First-principles data

- Ca2ZnN2(110) on a CaWO4(101) substrate: r²SCAN+rVV10 interface separation energy 1.07 J/m^2, smallest cross-interface atomic separation 2.33 Å, dipole potential step across the interface 1.17 eV
- SiGe(110)–Er interface: r²SCAN interfacial energy σ -1.86 J/m^2
- NaYS2(10-14) on a MoSe2(0001) substrate: r²SCAN+rVV10 interface separation energy 0.329 J/m^2, smallest cross-interface atomic separation 3.52 Å, dipole potential step across the interface -0.0650 eV
- P63/mmc Mg(10-10) on C2/m Ni3Sn4(100), fit 2: r²SCAN+rVV10 smallest cross-interface atomic separation 2.47 Å
- Pa-3 RuSe2(100) on Cmcm SnSe(010): r²SCAN+rVV10 with HSE06 band edges valence band offset ΔEv (positive if lower in SnSe) -0.857 eV, conduction band offset ΔEc (positive if lower in SnSe) -0.120 eV
- Au(001)–paratellurite-type TeO2(101) interface: r²SCAN+rVV10 (remark: this method failed a lab check: a work of adhesion's change between two substrates) work of interfacial separation per unit area 0.600 J/m^2, adhesion energy Wad (capped at twice the metal's surface energy) 0.602 J/m^2, wetting angle 125 °
- Ag(111) on a Zr3GeO8(101) substrate: r²SCAN+rVV10 (remark: this method failed a lab check: work of separation) interface separation energy 0.940 J/m^2
- ML WSi2N4/Ru(0001) interface: r²SCAN+rVV10 with HSE06 band edges (remark: this method failed a lab check: a barrier's change between two contacts, against spectra) Schottky barrier to the conduction band 0.933 eV, Schottky barrier to the valence band 1.76 eV
- Ga2AsSb(110)–Cr interface: r²SCAN interfacial energy σ 1.49 J/m^2
- La2Zr2O7(110) on a rhombohedral LaAlO3(10-14) substrate: r²SCAN+rVV10 interface separation energy 1.02 J/m^2, smallest cross-interface atomic separation 2.06 Å, dipole potential step across the interface -0.723 eV
- MoTe2 on Mo0.5W0.5Se2: r²SCAN+rVV10 with HSE06 band edges (remark: this method failed a lab check: barrier for holes) valence band offset ΔEv (positive if lower in MoTe2) -0.339 eV
- SrIn2P2(0001) on a GeS(001) substrate: r²SCAN+rVV10 interface separation energy 0.868 J/m^2, smallest cross-interface atomic separation 2.53 Å, dipole potential step across the interface 0.0864 eV